First-principles data

[rev-vdW-DF2] CrTaTe₄ [P6̄m2]: ΔH_f = -0.17 eV atom⁻¹
[PBE] GeSi₂ [P3̄m1]: lowest optical-branch frequency at the BZ center (negative for an imaginary mode) = 72.78 cm^-1
[MACE-MPA-0 (machine-learned potential)] CaOsS₃ [Pnma]: V/N = 18.5 Å3/atom
[HSE06] carborundum [Imm2]: calculated smallest direct gap = 2.697 eV [experiment: SiC (cubic, F-43m): smallest direct gap = 6.0 eV (300 K)]
[PBE] NbSe₆Sr₂Ti [P4/mmm]: V/N = 26.1 Å3/atom
[PBE] C₆Mg [P6/mmm]: volumetric mass density = 1.295 g cm⁻³, avg. NN distance r_NN = 1.814 Å, lattice parameter a = 4.267 Å, c lattice constant = 7.833 Å, ⟨d⟩ from the Mg site to its 18 NNs = 4.200 Å
[PBEsol] Ga₂InO₆Sc [R3], R3 ordering, 50% unlike pairs: ΔH_f = -2.26 eV atom⁻¹
[PBE] Cd₂MgS₃ [Cmc2₁]: calculated smallest direct gap = 1.815 eV